{"formula": "Rb4PdPtC4", "sg": "C2/m", "case": "(010) surface, 5.3 Å film", "xc": "DFT-PBEsol", "surface formation energy [J/m2]": 0.2}
{"formula": "rock-salt ZrN", "sg": "Fm-3m", "case": "(001) surface, 6.8 Å film", "xc": "DFT (LDA)", "remark": "doubtful: it includes the strain energy of another functional's geometry", "surface formation energy [J/m2]": 1.8}
{"formula": "ordered Ge₀.₅Si₀.₅O₂ (110) surface", "sg": "I4₁md, #109", "case": "t_film = 8.6 Å", "xc": "DFT-PBEsol", "surface formation energy [J/m2]": 1.1}
{"formula": "HfTi2Si3C6", "sg": "Cm", "case": "(010) surface, 14.5 Å film", "xc": "DFT-PBEsol", "remark": "doubtful: it includes the strain energy of another functional's geometry", "surface formation energy [J/m2]": 1.9}
{"formula": "Rb2NaCoF6", "sg": "Fm-3m", "case": "(110) surface, 6.1 Å film", "xc": "revPBE", "remark": "doubtful: the cell isn't fully relaxed", "surface formation energy [J/m2]": 0.4}
{"formula": "HfNbC₂ (110) surface", "sg": "P4/mmm, #123", "case": "t_film = 4.5 Å", "xc": "DFT (LDA)", "remark": "doubtful: it includes the strain energy of another functional's geometry", "surface formation energy [J/m2]": 2.1}
{"formula": "ordered In₀.₅Al₀.₅As₀.₅Sb₀.₅ (112̄0) surface", "sg": "P3m1, #156", "case": "t_film = 6.5 Å", "xc": "DFT-r2SCAN", "surface formation energy [J/m2]": 0.6}
{"formula": "ordered Cd₀.₅Zn₀.₅S (112̄0) surface", "sg": "P3m1, #156", "case": "t_film = 6.0 Å", "xc": "DFT (LDA)", "remark": "doubtful: it includes the strain energy of another functional's geometry", "surface formation energy [J/m2]": 0.5}
{"formula": "MgIn₃ (111) surface", "sg": "Pm3̄m, #221", "case": "t_film = 10.7 Å", "xc": "DFT-PBE", "surface formation energy [J/m2]": 0.3}
{"formula": "VSiC₂ (112̄0) surface", "sg": "P3m1, #156", "case": "t_film = 7.8 Å", "xc": "DFT-r2SCAN", "remark": "doubtful: it includes the strain energy of another functional's geometry", "surface formation energy [J/m2]": 2.4}
{"formula": "B2 ScAg (110) surface", "sg": "Pm3̄m, #221", "case": "t_film = 9.7 Å", "xc": "PW91", "surface formation energy [J/m2]": 1.2}
{"formula": "ordered YSc₀.₅In₀.₅N₂ (110) surface", "sg": "P4mm, #99", "case": "t_film = 9.5 Å", "xc": "PET-OMat-S (machine-learned potential)", "surface formation energy [J/m2]": 0.8}
{"formula": "TiPdSi₂ (010) surface", "sg": "Pmc2₁, #26", "case": "t_film = 14.4 Å", "xc": "DFT-PBE", "surface formation energy [J/m2]": 1.3}
{"formula": "ordered Hf₀.₂₅Ti₀.₇₅ (100) surface", "sg": "Imm2, #44", "case": "t_film = 7.5 Å", "xc": "DFT-PBEsol", "surface formation energy [J/m2]": 2.0}
{"formula": "ordered W₀.₅Mo₀.₅Si₂ (110) surface", "sg": "Imma, #74", "case": "t_film = 7.8 Å", "xc": "DFT-PBEsol", "surface formation energy [J/m2]": 2.8}
{"formula": "ordered Sc₀.₅Ga₀.₅N (101̄0) surface", "sg": "R3̄m, #166", "case": "t_film = 5.4 Å", "xc": "DFT-PBE", "remark": "doubtful: it includes the strain energy of another functional's geometry", "surface formation energy [J/m2]": 1.3}
{"formula": "ordered NbAs₀.₅P₀.₅ (100) surface", "sg": "Imm2, #44", "case": "t_film = 6.8 Å", "xc": "WC", "remark": "doubtful: it includes the strain energy of another functional's geometry", "surface formation energy [J/m2]": 2.6}
{"formula": "K₃P (101̄1) surface", "sg": "P6₃/mmc, #194", "case": "t_film = 8.9 Å", "xc": "DFT-r2SCAN", "remark": "doubtful: it includes the strain energy of another functional's geometry", "surface formation energy [J/m2]": 0.3}
{"formula": "Y2Re2AlSb", "sg": "Amm2", "case": "(010) surface, 6.3 Å film", "xc": "DFT-r2SCAN", "surface formation energy [J/m2]": 1.8}
{"formula": "ordered Ta₀.₅Nb₀.₅P (010) surface", "sg": "Pc, #7", "case": "t_film = 18.7 Å", "xc": "r²SCAN+SOC", "remark": "doubtful: it includes the strain energy of another functional's geometry", "surface formation energy [J/m2]": 2.3}
{"formula": "ordered AlP₀.₅As₀.₅ (112̄0) surface", "sg": "R3m, #160", "case": "t_film = 9.9 Å", "xc": "DFT-PBE", "surface formation energy [J/m2]": 0.8}
{"formula": "GaAlNAs (112̄0) surface", "sg": "P3m1, #156", "case": "t_film = 7.1 Å", "xc": "PET-OMat-S (machine-learned potential)", "surface formation energy [J/m2]": 0.1}
{"formula": "B20 MnSi (001) surface", "case": "t_film = 6.7 Å", "xc": "DFT (LDA)", "remark": "doubtful: it includes the strain energy of another functional's geometry", "surface formation energy [J/m2]": 2.8}
{"formula": "HgZnSeTe", "sg": "R3m", "case": "(11-20) surface, 8.6 Å film", "xc": "DFT-PBEsol", "surface formation energy [J/m2]": 0.3}
{"formula": "NbPS (001) surface", "sg": "Immm, #71", "case": "t_film = 17.8 Å", "xc": "PET-OMat-S (machine-learned potential)", "surface formation energy [J/m2]": 1.4}
{"formula": "MoSi₃C₄ (112̄0) surface", "sg": "P3m1, #156", "case": "t_film = 4.6 Å", "xc": "PET-MAD-S 1.6 (machine-learned potential)", "surface formation energy [J/m2]": 2.5}
{"formula": "PdNiGe2", "sg": "Pmn21", "case": "(100) surface, 5.2 Å film", "xc": "DFT-PBEsol", "surface formation energy [J/m2]": 1.4}
{"formula": "Au₂Ag (0001) surface", "sg": "P3̄m1, #164", "case": "t_film = 7.0 Å", "xc": "EAM (force field)", "surface formation energy [J/m2]": 1.1}
{"formula": "TiS (112̄0) surface", "sg": "P6̄m2, #187", "case": "t_film = 9.7 Å", "xc": "DFT (LDA)", "remark": "doubtful: it includes the strain energy of another functional's geometry", "surface formation energy [J/m2]": 2.1}
{"formula": "TiTaGe2Si2", "sg": "F222", "case": "(110) surface, 8.4 Å film", "xc": "PET-MAD-S 1.6 (machine-learned potential)", "surface formation energy [J/m2]": 2.3}
{"formula": "tetragonal zircon BiVO₄ (110) surface", "case": "t_film = 5.2 Å", "xc": "PET-MAD-S 1.6 (machine-learned potential)", "surface formation energy [J/m2]": 0.5}
{"formula": "fluorite-type NiSi₂ (110) surface", "case": "t_film = 11.5 Å", "xc": "SevenNet-0 (machine-learned potential)", "surface formation energy [J/m2]": 0.8}